Calculated properties

When the Mo_Cu–Ti_Cu defect pair in cubic Cu in #225 (cell with 108 lattice sites, actual separation 3.60 Å, nominal site separation 3.57 Å, 4 mutual host neighbours) is calculated with r2SCAN meta-GGA, the relaxation volume difference ΔΩ$_{rel}$ (pair minus sum of isolated defects) is 0.1 Å³, the maximum host-atom displacement is 0.06 Å, the Mo Bader charge is 0.56 e, the minimum Mo-Cu distance is 2.57 Å, the off-center displacement of Mo is 0.01 Å and the Ti Bader charge is 1.41 e. We ran r2SCAN meta-GGA on the C_i-H_i defect pair in hexagonal Ru in #194 (supercell of 96 sites, d(C–H) = 4.26 Å, no host neighbors in common, CN(C–Ru) = 6, CN(H–Ru) = 6) and found that its relaxation volume difference ΔΩ$_{rel}$ (pair minus sum of isolated defects) is 0.0 Å³, its maximum host-atom displacement is 0.11 Å, its C Bader charge is -0.84 e, its minimum C-Ru distance is 2.00 Å, its H Bader charge is -0.20 e and its minimum H-Ru distance is 1.92 Å.